First-principles data

Within transition-state theory on optB88-vdW//r2SCAN+rVV10, the reaction [C5HF6O2]* + HfCp(NMe2)3 → NMe2* + [C5HF6O2]Hf(C5H5)(NMe2)2* (HfCp(NMe2)3 = (cyclopentadienyl)tris(dimethylamido)hafnium) at a full inhibitor layer of hexafluoroacetylacetone (enol) (bound by Hhfac → C5HO2F6* + ½ H2; 2.7 per nm²) on bare Cu(111) (1.48 nm² cell, gas at 10 Pa) (remark: not checked against measurements; from a constrained structure, not a true saddle; the final products' energy is unknown; with estimated vibrations) is found to have a common logarithm of the net per-site reaction rate in s⁻¹ at 150 °C, competition from other reactions ignored of -16.5, a common logarithm of the net per-site reaction rate in s⁻¹ at 250 °C, competition from other reactions ignored of -13.8 and a common logarithm of the net per-site reaction rate in s⁻¹ at 350 °C, competition from other reactions ignored of -12.0.
Within transition-state theory on HSE06-D3(BJ)//r2SCAN+rVV10, the reaction [C4H9O3P]H* + MoCl5 → [C4H9O3P]MoCl4* + HCl at a full inhibitor layer of butylphosphonic acid (bound by BuPO3H2 + OH* → PC4H10O3* + H2O; 3.3 per nm²), less one molecule per cell, on amorphous HfO<sub>2</sub> with 6.7×10¹⁴ OH/cm² (1.19 nm² cell, gas at 10 Pa) (remark: not checked against measurements; from a constrained structure, not a true saddle; one patch of a glass that a learned potential made; the true top may be higher; with estimated vibrations) is found to have a common logarithm of the net per-site reaction rate in s⁻¹ at 250 °C, competition from other reactions ignored of -5.4, a common logarithm of the net per-site reaction rate in s⁻¹ at 400 °C, competition from other reactions ignored of -4.6 and a common logarithm of the net per-site reaction rate in s⁻¹ at 550 °C, competition from other reactions ignored of -4.1.
Within transition-state theory on r2SCAN+rVV10, the reaction N-H* + HfCl4 → N-HfCl3* + HCl at a full inhibitor layer of butyltrihydroxysilane (bound by Si(nBu)(OH)3 + NH2* → SiC4H11O3* + NH3; 3.4 per nm²), less one molecule per cell, on a-Si<sub>3</sub>N<sub>4</sub> with an areal density of 4.3 per nm² for NH<sub>2</sub> and 4.3 per nm² for NH (1.16 nm² cell, gas at 10 Pa) (remark: not checked against measurements; an unconfirmed saddle; its edge-sharing tetrahedra may be unusually reactive; one patch of a glass that a learned potential made; the reference layer relaxed to a lower form; the separated products may be too high; the slab has a lower form; with estimated vibrations) is found to have a common logarithm of the net per-site reaction rate in s⁻¹ at 150 °C, competition from other reactions ignored of -10.7, a common logarithm of the net per-site reaction rate in s⁻¹ at 250 °C, competition from other reactions ignored of -5.5 and a common logarithm of the net per-site reaction rate in s⁻¹ at 350 °C, competition from other reactions ignored of -2.7.
The reaction [C6H14Si]H* + RuO4 → [C6H14Si]ORuO2(OH)* at a full inhibitor layer of butyl(dimethylamino)dimethylsilane (bound by SiMe2(nBu)(NMe2) + H* → SiC6H15* + C2H7N; 2.1 per nm²), less one molecule per cell, on amorphous SiO<sub>2</sub> with 4.1×10¹⁴ OH/cm² (1.45 nm² cell, gas at 10 Pa) was studied in transition-state theory on rev-vdW-DF2//r2SCAN+rVV10 (remark: not checked against measurements; one patch of a glass that a learned potential made; the slab has a lower form; with estimated vibrations), where its common logarithm of the net per-site reaction rate in s⁻¹ at 150 °C, competition from other reactions ignored equals -6.6, its common logarithm of the net per-site reaction rate in s⁻¹ at 250 °C, competition from other reactions ignored equals -5.5 and its common logarithm of the net per-site reaction rate in s⁻¹ at 350 °C, competition from other reactions ignored equals -6.2.